{"formula": "Mg/Si co-doped zinc-blende Al0.67Sc0.33N (8.33% Mg and 8.33% Si, as fractions of cation sites)", "case": "fully relaxed Al24Sc16Si4Mg4N48 supercell, one special quasi-random structure", "xc": "DFT (r2SCAN)", "remark": "the same calculation in HSE06 missed its lab check", "computed E_g (counting any defect levels) [eV]": 2.7}
{"formula": "wurtzite GaN with Ca on 16.7% of the cation sites and Nb on 8.33% of the cation sites", "case": "stress-free, one quasi-random Ga36Ca8Nb4N48 cell", "xc": "HSE06 on r²SCAN+rVV10 geometries", "remark": "this method missed its lab check", "computed E_g (counting any defect levels) [eV]": 2.5}
{"formula": "anatase TiO2 with 4 Sb for Ti and 1 Ti vacancy in 12 formula units", "case": "lowest arrangement found, stress-free, space group P1", "xc": "DD-PBE0 on r²SCAN+rVV10 geometries", "remark": "not checked against measurements", "computed E_g [eV]": 4.5}
{"formula": "polar orthorhombic (Pca21) HfO2 with Ca on 6.25% of the cation sites and compensating vacancies on 3.12% of the O sites", "case": "(111) film at -2% biaxial strain, one quasi-random Hf30Ca2O62 cell, uniform polarization reversal with the polar and spacer layers swapping roles", "xc": "HSE06 on r²SCAN+rVV10 geometries", "computed E_g (at the transition state) [eV]": 5.3}
{"formula": "polar orthorhombic Hf0.5Zr0.5O2 (space group Pca2_1) with 6.25% of the cations replaced by Mg and 12.5% by Ta", "case": "fully relaxed at zero stress, one Hf13Zr13Ta4Mg2O64 special quasirandom structure, uniform switching path that exchanges the polar and spacer layers", "xc": "HSE06 on r²SCAN+rVV10 geometries", "remark": "another path to the same state is lower", "computed E_g (at the transition state) [eV]": 5.4}
{"formula": "monoclinic (P21/c) HfO2 with Be on 3.12% of the cation sites and compensating vacancies on 1.56% of the O sites", "case": "clamped to the polar phase's (001) plane at -2% biaxial strain, in its own lowest orientation, one quasi-random Hf31BeO63 cell", "xc": "HSE06 on r²SCAN+rVV10 geometries", "remark": "not checked against measurements", "computed E_g (counting any defect levels) [eV]": 5.4}
{"formula": "non-polar orthorhombic (Pbcn) Hf0.5Zr0.5O2", "case": "clamped to the polar phase's (101) plane at +2% biaxial strain, in its own lowest orientation, one quasi-random Hf16Zr16O64 cell", "xc": "DFT (PBEsol)", "remark": "not checked against measurements", "computed E_g [eV]": 4.7}
{"formula": "polar orthorhombic (Pca21) Hf0.5Zr0.5O2 with Sr on 3.12% of the cation sites and compensating vacancies on 1.56% of the O sites", "case": "(001) film at +2% biaxial strain, one quasi-random Zr16Hf15SrO63 cell", "xc": "r²SCAN+rVV10", "remark": "not checked against measurements", "computed E_g (counting any defect levels) [eV]": 3.9}